| Compound | Case | Method | Remark | d_min(Al–Ni) [angstrom] | Distance from Al to its farthest bonded Ni neighbor [angstrom] | Length of the shortest aluminum–aluminum bond [angstrom] | d_max(Al–Al) [angstrom] | Aluminum–magnesium bond distance to the adsorbate [angstrom] |
|---|---|---|---|---|---|---|---|---|
| clean (110) surface of NiAl | surface Al atom (bonded to 6 Ni and 4 Al, and to Mg of the adsorbate; 0.1 Å below the adsorbate-free surface's top heavy atom) beside intact adsorbed MgCp2, adsorption density 1.08 nm⁻² | r2SCAN+rVV10 | partly dissociated, with a bond stretched by over 18% | 2.44 | 2.51 | 2.82 | 2.92 | 2.93 |